Compound, Case, Functional, Remark, Result
InGaZnO₄ in a low-density amorphous state at 4.75 g/cm³, "Ga atom (bonded to 4 O; 3.24 Å from the defect) at an O vacancy holding one H (charge +1; as H on metal; the missing O was bonded to 2 In, 1 Ga and 1 Zn; nearest metals Zn at 2.1 Å, Ga at 2.2 Å, In at 2.6 Å, In at 2.7 Å and Ga at 3.3 Å)", r2SCAN, such values missed their lab check; a learned potential made the glass, quadrupole coupling C_Q of ⁷¹Ga -17.8 MHz; field-gradient asymmetry η 0.31
amorphous Ga2O3, "Ga atom (bonded to 5 O; 3.98 Å from the defect) at interstitial H (charge -1; as a hydroxyl; nearest metals Ga at 2.4 Å, Ga at 2.7 Å, Ga at 2.8 Å, Ga at 2.9 Å and Ga at 3.1 Å)", r2SCAN, "such values missed their lab check; a learned potential made the glass; metals trap two of the electrons, and in HSE06 such forms are almost never as stable as charge +1", quadrupole coupling C_Q of ⁷¹Ga 24.3 MHz; field-gradient asymmetry η 0.68
amorphous In-Ga-Zn oxide (In:Ga:Zn = 2:2:1), "Ga atom (bonded to 4 O; 2.29 Å from the defect) at interstitial H (charge +1; as a hydroxyl; nearest metals Ga at 2.3 Å, Ga at 2.3 Å, Zn at 2.4 Å, Zn at 2.5 Å and In at 2.6 Å)", r2SCAN, such values missed their lab check; a learned potential made the glass; includes a lasting rearrangement of the glass, quadrupole coupling C_Q of ⁷¹Ga 24.6 MHz; field-gradient asymmetry η 0.45
amorphous gallium zinc oxide with an atomic Ga:Zn ratio of 5:1, "Ga atom (bonded to 5 O; 3.13 Å from the defect) at an O vacancy holding one H (charge -1; as H on metal; the missing O was bonded to 3 Ga; nearest metals Ga at 1.6 Å, Ga at 1.8 Å, Ga at 2.1 Å, Ga at 3.4 Å and Ga at 3.4 Å)", HSE06 on r2SCAN geometries, "such values missed their lab check; a learned potential made the glass; metals trap two of the electrons, and in HSE06 such forms are almost never as stable as charge +1", quadrupole coupling C_Q of ⁷¹Ga 9.0 MHz
"amorphous multicomponent oxide with In, Ga and Zn cations in a mole ratio of 1:3:2", "Ga atom (bonded to 4 O; 2.87 Å from the defect) at interstitial H (charge +1; as a hydroxyl; nearest metals Zn at 2.4 Å, In at 2.5 Å, In at 2.8 Å, Ga at 2.9 Å and Zn at 2.9 Å)", HSE06 on r2SCAN geometries, such values missed their lab check; a learned potential made the glass, quadrupole coupling C_Q of ⁷¹Ga 33.8 MHz
"amorphous multicomponent oxide with In, Ga and Zn cations in a mole ratio of 1:2:1", "Ga atom (bonded to 5 O at 1.79 to 2.34 Å), defect-free, quenched sample 2", HSE06 on r2SCAN geometries, such values missed their lab check; a learned potential made the glass, quadrupole coupling C_Q of ⁷¹Ga -30.7 MHz
amorphous Ga-Zn oxide (Ga:Zn = 1:1), "Ga atom (with a share of the trapped electrons; neighbours O at 1.88, 1.90 and 1.94 Å; nearest metal Ga at 2.36 Å; 1.5 Å from the defect) at an O vacancy (charge 0; the missing O was bonded to 3 Ga; nearest metals Ga at 1.5 Å, Ga at 1.7 Å, Ga at 2.7 Å, Zn at 3.1 Å and Zn at 3.2 Å)", r2SCAN, such values missed their lab check; a learned potential made the glass, quadrupole coupling C_Q of ⁷¹Ga -28.0 MHz; field-gradient asymmetry η 0.71
amorphous indium gallium oxide with an atomic In:Ga ratio of 1:1, "Ga atom (neighbours O at 1.81, 1.85 and 1.86 Å; H at 1.58 Å; nearest metal Ga at 2.98 Å; 1.58 Å from the defect) at an O vacancy holding one H (charge -1; as H on metal; the missing O was bonded to 2 In and 1 Ga; nearest metals Ga at 1.7 Å, In at 2.3 Å, In at 2.4 Å, Ga at 3.1 Å and In at 3.2 Å)", r2SCAN, "such values missed their lab check; a learned potential made the glass; metals trap two of the electrons, and in HSE06 such forms are almost never as stable as charge +1", quadrupole coupling C_Q of ⁷¹Ga -9.1 MHz; field-gradient asymmetry η 0.42
amorphous In-Ga-Zn oxide (In:Ga:Zn = 5:1:3), "Ga atom (bonded to 4 O at 1.80 to 1.90 Å), defect-free, quenched sample 1", r2SCAN, "such values missed their lab check; a learned potential made the glass; the sign means little, as η is near 1", quadrupole coupling C_Q of ⁷¹Ga 18.4 MHz; field-gradient asymmetry η 0.99
"amorphous multicomponent oxide with In, Ga and Zn cations in a mole ratio of 4:2:3", "Ga atom (bonded to 4 O; 3.58 Å from the defect) at interstitial H (charge -1; as H on metal; nearest metals In at 1.9 Å, In at 2.1 Å, In at 3.0 Å, Zn at 3.3 Å and Ga at 3.6 Å)", HSE06 on r2SCAN geometries, such values missed their lab check; a learned potential made the glass; usually not the lowest form at this charge, quadrupole coupling C_Q of ⁷¹Ga 23.4 MHz
amorphous gallium zinc oxide with an atomic Ga:Zn ratio of 1:2, "Ga atom (bonded to 4 O at 1.78 to 1.97 Å), defect-free, quenched sample 2", LAK on r2SCAN geometries, "such values missed their lab check; a learned potential made the glass; the sign means little, as η is near 1", quadrupole coupling C_Q of ⁷¹Ga 27.3 MHz
amorphous indium gallium oxide with an atomic In:Ga ratio of 3:1, "Ga atom (bonded to 4 O; 2.90 Å from the defect) at an O vacancy holding one H (charge -1; as H on metal; the missing O was bonded to 1 In and 2 Ga; nearest metals Ga at 1.8 Å, In at 2.0 Å, Ga at 2.7 Å, Ga at 3.0 Å and Ga at 3.5 Å)", HSE06 on r2SCAN geometries, "such values missed their lab check; a learned potential made the glass; it may ionize in a larger cell; metals trap two of the electrons, and in HSE06 such forms are almost never as stable as charge +1; the sign means little, as η is near 1", quadrupole coupling C_Q of ⁷¹Ga -11.4 MHz